Simulation summary

r2SCAN+rVV10 run on WOCl4(ads) on bare monoclinic-phase ZrO2(-111), non-dissociative adsorption, θ = 0.75 nm⁻² (remark: partly dissociated, with a bond stretched by over 18%) finished: shortest Cl(adsorbate)-Zr(surface) bond length = 2.59 Å, shortest W(adsorbate)-O(surface) bond length = 1.85 Å, largest Δr(W–Cl) upon adsorption = 0.412 Å, largest Δr(W–O) upon adsorption = 0.018 Å